Calculated properties

* amorphous SiO2 (4.1 F nm⁻²), etch step (*O)SiF3 + CF3(g) → *O• + SiF3(CF3)(g) (CF3• breaking the last Si-O back bond, from the Si side; once the site has reacted with 1 HF), one Si at the site coordinated before the step to F at 1.56, 1.56 and 1.57 Å and O at 1.60 Å, 1.45 nm² simulation cell: transition-state theory on HSE06-D3(BJ)//r2SCAN+rVV10 with a CCSD(T) cluster correction (remark: this method missed its lab check on barriers; one patch of a glass that a learned potential made; one site of one small amorphous model; semilocal DFT tends to lower or remove radicals' barriers; the surface is metastable, as it has a lower form) log10 of the reaction rate per free site (s⁻¹) from the gas at 1 Torr and 25 °C -47.1, log10 of the reaction rate per free site (s⁻¹) from the gas at 1 Torr and 250 °C -26.3, log10 of the reaction rate per free site (s⁻¹) from the gas at 1 Torr and 600 °C -15.0, log10 k_ads→TS (s⁻¹) at 25 °C, adsorbed state as reactant -40.3, log10 k_ads→TS (s⁻¹) at 250 °C, adsorbed state as reactant -18.1, log10 k_ads→TS (s⁻¹) at 600 °C, adsorbed state as reactant -6.2